Computed values

crystal; system; functional; remark; segregation energy from the film's middle (negative if favorable) [eV per Ge]
isolated slab with 6 metal-atom layers built from bulk ferroelectric Pca21 Hf0.5Zr0.5O2 in the (100) orientation; polar axis c, Hf and Zr in alternate planes, 1×2 cell, bare, doped with 1 Ge for Hf per 51 Å² cell, dopants in the outermost cation layer at the face with the lower vacuum level before doping; LDA on r2SCAN+rVV10 geometries; "the same calculation in r2SCAN+rVV10 missed its lab check; the doped film is only metastable; includes the doped film's leaving its phase with the dopants in the middle"; -0.411